(0001) face of beta-Si<sub>3</sub>N<sub>4</sub> carrying 6.0 NH<sub>2</sub> and 6.0 NH groups per square nanometer, etch step (*N)2(*NH)Si(OCH3) + HF(g) → (*N)2(*NH)SiF + CH3OH(g) (HF replacing OCH3), 1.50 nm² supercell by HSE06-D3(BJ)//r2SCAN+rVV10 with a ωB97M-V cluster correction (remark: r2SCAN+rVV10 missed its lab check on barriers) => E<sub>act</sub> (adsorbed reactants → TS) 1.98 eV, E<sub>TS</sub> (relative to separated reactants) 1.35 eV, backward activation energy E<sub>a</sub>,b (adsorbed products as reference) 2.19 eV
amorphous indium-zinc oxide (1:5 In:Zn), O atom (bonded to 2 In and 2 Zn; 3.11 Å from the defect) at an O vacancy (charge +2; the missing O was bonded to 4 Zn; nearest metals Zn at 1.9 Å, Zn at 2.3 Å, Zn at 2.3 Å, Zn at 2.6 Å and Zn at 3.1 Å) by r²SCAN (remark: such values missed their lab check; a learned potential made the glass; the sign means little, as η is near 1) => ¹⁷O quadrupole coupling constant (C_Q) -2.73 MHz, EFG asymmetry parameter η 0.94
a free-standing (001) film of 6 cation layers cut from polar orthorhombic (Pca21) Hf0.5Zr0.5O2, polar axis c, Hf and Zr in alternate planes, with 2 × (F⁻ added on the positive face and O replaced by F on the negative face) per 26 Å² cell, faces named by its polarization as cut by HSE06 on r2SCAN+rVV10 geometries (remark: not checked against measurements; the film left that phase as it relaxed, and what it became depends on the search; rough, as the bare film leaves this phase) => energy change relative to the clean slab per surface charge pair added, with HF uptake and H<sub>2</sub>O release (negative if favourable) -2.825 eV
hydroxylated hexagonal La2O3(0001), with 10.0 OH per nm², etch step *La + *OH + HBr(g) → *La-Br + H2O(g) (HBr turning OH into H2O), surface unit cell of 1.20 nm² by RPBE//r2SCAN+rVV10 (remark: not checked against measurements; the surface has many forms, and lower ones may exist; the surface is metastable, as it has a lower form) => ΔE<sub>rxn</sub> (separated reactants → separated products) -1.08 eV, minimum ΔE<sub>rxn</sub> over the sites sampled (separated reactants → separated products) -1.07 eV, reaction energy from the separated reactants to the adsorbed products, before desorption -1.11 eV